Crystal, System, Theory, Remark, Result
reaction Ti(CH2)* → Ti* + CH2* on Si-terminated C54-TiSi2(111), -, r2SCAN+rVV10//rev-vdW-DF2, the same calculation in rev-vdW-DF2 missed its lab check; the saddle has no imaginary mode on a rigid slab, reaction barrier measured from the adsorbed reactant 0.85 eV
"freestanding ZrO₂ membrane with (001) faces and 8 cation layers, derived from the monoclinic P21/c polymorph", "in-plane lattice relaxed, with areas as cut, bare", r2SCAN+rVV10, not checked against measurements; the k-mesh can miss a band edge, mean ionization potential (IP) of the top and bottom surfaces 7.71 eV; electron affinity averaged over both surfaces 3.50 eV; calculated energy gap (counting any surface states) 4.21 eV
H on O's site in a stack of amorphous SiO2 between Mo(110) electrodes with 1.8 more O per nm², "1.1 Å from the electrode's outer plane at interface 1, at a site bonded to 2 Mo + 1 Si, 8.9×10¹³ per cm²", r²SCAN, one site in one model; the defect moves or rebonds away from this site; includes a wider rearrangement of the stack; only its sign was checked against measurements, electron injection barrier shift (positive = EWF increase) 0.16 eV
the gas-phase reaction SiF3(acac) → SiF2(acac) + F, acac: acetylacetonato, ωB97M(2)//PBE0-D3(BJ), -, bond dissociation enthalpy at 298 K 491.9 kJ mol⁻¹